Calculated properties

(001)-oriented orthorhombic PbCa3Se4 surface (Pmmm)
functional: DFT-r2SCAN
surface energy σ: 0.48 J m-2

(112)-oriented tetragonal Al6MoHf surface (P4/mmm)
functional: DFT-r2SCAN
surface energy σ: 1.58 J m-2

(100)-oriented monoclinic Bi3Te2Se2 surface (C2/m)
functional: r2SCAN+rVV10
surface energy σ: 0.31 J m-2

MgGa2SiAs4 (I-42m), (110) surface
functional: DFT-r2SCAN
surface energy σ: 0.72 J m-2

Pb2PtO6 (Pnnm), (110) surface
functional: DFT-r2SCAN
surface energy σ: 0.98 J m-2

(10-11)-oriented rhombohedral Al3NiZr2 surface (R-3m), spin-paired calculation
functional: DFT-PBEsol
surface energy σ: 1.91 J m-2

ThTc2Al10 (Cmcm), (021) surface
functional: DFT-r2SCAN
surface energy σ: 1.60 J m-2

(010)-oriented monoclinic KNdC2O6 surface (Pc)
functional: r2SCAN+rVV10
surface energy σ: 1.30 J m-2